DFT results

An I dopant on a Se site in ordered GeSe0.25S0.75 [No. 2] (ordered alloy) was studied in DD-RSH-CAM, where its dNN(I–Ge) at q = +1 equals 2.81 Å, its iodine displacement from the lattice site in the +1 charge state equals 0.05 Å, its dNN(I–Ge) at q = -1 equals 2.75 Å and its iodine displacement from the lattice site in the -1 charge state equals 0.09 Å.